Sn₂Bi₂Te₅ (P3̄m1) was studied in r2SCAN+rVV10 (remark: without LO-TO splitting), where its top optical phonon equals 141 cm⁻¹.
Mg2GaO2(BO3) (Pbam) was studied in DFT-r2SCAN, where its rms displacement along one axis (B, 0 K) equals 4.9 pm, its rms displacement along one axis (B, 300 K) equals 6.3 pm, its rms displacement along one axis (O, 0 K) equals 5.1 pm, its rms displacement along one axis (O, 300 K) equals 6.7 pm, its rms displacement along one axis (Mg, 0 K) equals 4.8 pm and its rms displacement along one axis (Mg, 300 K) equals 6.7 pm.